Computed values

Calculations on C_Ga substitutional defect at a 30° Shockley partial with Ga core in GaAs (gallium arsenide) (F-43m) (Burgers vector 1/6⟨112⟩, line along ⟨110⟩, glide plane (111), core structure: glide set, with its core atoms paired along the line, one defect per 16.0 Å of line) with r²SCAN yield a shortest interatomic distance to C at the core in charge state +1 of 2.04 Å, a net atomic charge of C at the dislocation core from Löwdin population analysis, charge state +1 of -0.54 e, a distance from the dislocation core center to the most stable site, q = +1 of 0.8 Å and a ΔV/V (Voronoi) of its most favorable site in the clean core (q = +1) of -0.4 %.